Simulation summary

PBEsol at r2SCAN's lattice predicts that Hf on La's site next to Si on La's site in hexagonal La2O3 (P-3m1) (charge +2, at a 4-fold site of O, C1 but nearly Cs symmetry, local vibrational mode: the 3rd highest of 4 found about its light atoms, mainly a stretch of O-Si) (remark: its lab check passed, but had no case like this) has a harmonic wavenumber of 790 cm-1. HSE06 on r2SCAN geometries gives an O atom (bonded to 3 Ga; 2.77 Å from the defect) at interstitial H (charge +1; as a hydroxyl; nearest metals Ga at 2.2 Å, Ga at 2.4 Å, Ga at 2.5 Å, In at 2.9 Å and Ga at 3.3 Å) in amorphous In-Ga oxide (In:Ga = 1:2) (remark: such values missed their lab check; a learned potential made the glass) a quadrupole coupling C_Q of ¹⁷O of 6.85 MHz. PBEsol on HSE06 geometries gives Al on Hf's site next to W on Hf's site in HfZrO4 (Pc) (polar orthorhombic phase, Hf and Zr in alternate (001) planes, charge 0, spin 1/2, about C1 symmetry, nucleus: Zr with 7 O at 2.01 to 2.35 Å, 3.46 Å from the atom with the most spin) (remark: not checked against measurements) a quadrupole coupling eQVzz/h of ⁹¹Zr of -28.4 MHz. DFT (r2SCAN) gives a H interstitial adjacent to a H interstitial in zinc-blende ZnS (charge 0, D2d symmetry, atom: one of the defect's two H, with 1 H as neighbours) a single-atom (Einstein) wavenumber (stiffest axis, with all other atoms held) of 3049 cm-1, a single-atom (Einstein) wavenumber (middle axis, with all other atoms held) of 703 cm-1 and a single-atom (Einstein) wavenumber (softest axis, with all other atoms held) of 387 cm-1. HSE06//r2SCAN+rVV10 gives the reaction OH(surface) + 1/2 Cl2(g) → Cl(surface) + 1/2 O2(g) + 1/2 H2(g) on hydroxylated tetragonal SrTiO3(001) (SrO termination, reconstructed) with Sr-Sr bridging OH and lattice OH, after replacing 1.7 OH per nm² with Cl (cell area 1.21 nm²) (remark: not checked against measurements) a mean reaction energy (from zero up to this coverage) of 0.54 eV. LAK on r2SCAN geometries gives a Zn atom (bonded to 3 O at 1.85 to 1.93 Å) in amorphous ternary oxide containing gallium and zinc in a mole ratio of 2 to 1 (pristine structure from quench run 8) (remark: such values missed their lab check; a learned potential made the glass) a quadrupole coupling C_Q of ⁶⁷Zn of 48.1 MHz. DFT-PBEsol gives amorphous-phase Ru35W65 (quenched from the melt) (remark: one sample is partly crystalline; a learned potential made the glass) a typical distance from Ru to the nearest Ru of 2.62 Å, a typical distance from Ru to the nearest W of 2.53 Å and a typical distance from W to the nearest W of 2.61 Å. HISS gives a Mn-on-Ga substitution adjacent to the N vacancy in wurtzite gallium nitride (spin state with total moment 4 μB for defect charge +3 and 3 μB for defect charge +2) (remark: this method missed its lab check) a transition level above valence band (+3/+2) of 0.85 eV and a transition level below conduction band (+3/+2) of 3.20 eV.